Computed values

With RPBE, we obtain for Ru_Si at the Σ9 (221)[1-10] STGB in fluorite-type CoSi2 (solute concentration per unit boundary area: 0.79 nm⁻²) (remark: not checked against measurements) a segregation energy relative to the equivalent site in bulk CoSi2 (negative if bound), most stable site of -1.26 eV.